low-density a-InGaZnO4 (ρ = 5.53 g/cm³), Zn atom (bonded to 4 O; 4.00 Å from the defect) at an O vacancy holding one H (charge +1; as H on metal; the missing O was bonded to 1 In, 1 Ga and 1 Zn; nearest metals Ga at 1.7 Å, Zn at 2.0 Å, In at 2.3 Å, Ga at 2.8 Å and Ga at 3.3 Å) by LAK on r²SCAN geometries (remark: such values missed their lab check; a learned potential made the glass; includes a lasting rearrangement of the glass) -> C_Q (e²qQ/h) of ⁶⁷Zn 40.7 MHz